First-principles data

* PdAu5Cu8 (Cmmm): EAM (force field) (remark: doubtful: the cell and its end members may not have kept one structure) energy of mixing from Au3Cu4 and Pd3Cu4 in the I4/mmm structure 5.775 meV/atom